Simulation summary

According to r2SCAN+rVV10, C6H16Cu2N2O12 in P-1, No. 2 has a C45 of -6.9 GPa, a C46 of -2.4 GPa and a C56 of 5.8 GPa.
According to r2SCAN meta-GGA, V4Mo3Cr2 in C2/m, No. 12 has a C11 of 405 GPa, a C12 of 153 GPa, a C13 of 155 GPa, a C22 of 334 GPa, a C23 of 227 GPa and a C33 of 326 GPa.
According to r2SCAN+U, CuNi2(PO4)2 in P21/c, No. 14 has a C46 of -0.7 GPa.
According to r2SCAN+rVV10, C22H34Co2N2O20 in P-1, No. 2 has a C45 of 0.5 GPa, a C46 of 1.3 GPa and a C56 of 1.1 GPa.